DFT results

formula  symmetry  case  method  remark  defect formation energy [eV]
Ta2SiGe  Pmm2  neutral Ta vacancy (next to 4 Ge, 2 Si and 6 Ta), 32-atom cell, from the pure elements  DFT (r2SCAN)  -  2.25
MoS4Ta  P-6m2  neutral missing Ta atom (v_Ta), 24-atom cell, μi = μi(pure element)  optB88-vdW  doubtful: it includes the strain energy of another functional's geometry  5.04
ordered In0.5Ga0.25Al0.25N  Pm  neutral missing Ga atom (v_Ga), 32-atom cell, μi = μi(pure element)  DFT (PBEsol)  doubtful: it includes the strain energy of another functional's geometry  7.42
Cd3SeTe2  P3m1  neutral missing Cd atom (v_Cd) (next to 1 Se and 3 Te), 24-atom cell, μi = μi(pure element)  BLYP  doubtful: it includes the strain energy of another functional's geometry  2.08
InAlSb2  R3m  neutral Sb-on-Al antisite, 28-atom cell, from the pure elements  DFT (PBEsol)  doubtful  1.28
ordered Zr0.5Ti0.5Ge  Pmma  neutral Ge-on-Zr antisite defect (Ge_Zr), 32-atom cell, μi = μi(pure element)  BLYP  doubtful: it includes the strain energy of another functional's geometry  2.51
Ga3AlSb4  Pmm2  neutral Ga vacancy (site 2 of 2), 32-atom cell, from the pure elements  DFT (LDA)  doubtful  2.23
MoSSe  P-6m2  neutral missing S atom (v_S), 24-atom cell, μi = μi(pure element)  rev-vdW-DF2  -  3.46
strontium titanium oxide  P4mm  neutral Li at an interstitial site (Li_i), 40-atom cell, μi = μi(pure element)  MACE-MPA-0 (machine-learned potential)  -  0.50
Ge2Sc2Te5  P-3m1  neutral interstitial Ge (Ge_i), 36-atom cell, μi = μi(pure element)  MACE-MPA-0 (machine-learned potential)  doubtful: it includes the strain energy of another functional's geometry  0.23
ordered Hg0.5Cd0.5Se0.5Te0.5  R3m  neutral missing Te atom (v_Te), 28-atom cell, μi = μi(pure element)  PET-OMAD-S (machine-learned potential)  -  1.26
HfS2Se2Sn  P2/m  neutral missing S atom (v_S), +0.5% biaxial (100) strain, 24-atom supercell, elemental reference states  PBE+D3(BJ)  -  1.71